crystal  system  functional  remark  result
a-Al2O3 with an OH site density of 7.2 sites/nm²  reaction [C6H6N]* + MoO2Cl2 → Cl* + [C6H6N]MoO2Cl at a full inhibitor layer of aniline (bound by aniline + OH* → C6H6N* + H2O; 4.5 per nm²), supercell area of 1.11 nm²  rev-vdW-DF2//r2SCAN+rVV10  not checked against measurements; from a constrained structure, not a true saddle; one patch of a glass that a learned potential made; the constraint may raise the top; the slab has a lower form  ΔE_TS (vs. separated reactants) 1.22 eV; barrier height measured from the adsorbed state 1.48 eV
AlN(0001), with three F for every four top Al atoms  etch step *AlF2 + HF(g) → *AlF2-F + H (on 1 N) (HF splitting its H-F bond), in-plane cell area of 1.00 nm²  HSE06-D3(BJ)//r2SCAN+rVV10  not checked against measurements; other bonds change too; the polar slab has an unscreened field; the product isn't quite the equation's  product energy relative to the separated reactants -1.12 eV
neutral Be atom interacting with a neutral B atom in vacuum  lowest-energy state found, with respect to the isolated atoms  scalar-relativistic PBE0  not checked against measurements  V(r = 0.05 Å) 4340.9 eV; V(r = 0.07 Å) 2808.4 eV; V(r = 0.1 Å) 1721.8 eV; V(r = 0.125 Å) 1246.0 eV; V(r = 0.15 Å) 943.6 eV; V(r = 0.2 Å) 584.8 eV
amorphous SiO2 with 4.1 OH per nm²  H2O adsorbed on a full inhibitor layer of bis(dimethylamino)dimethylsilane (bound by SiMe2(NMe2)2 + H* → SiC4H12N* + C2H7N; 2.1 per nm²), 1.45 nm² cell, gas at 10 Pa  transition-state theory on ωB97M-V//r2SCAN+rVV10  r2SCAN+rVV10 missed its lab check on layers' densities and losses; one patch of a glass that a learned potential made; the slab has a lower form  log10 of the equilibrium fractional coverage by the intact molecule at 250 °C, ignoring reactions -7.5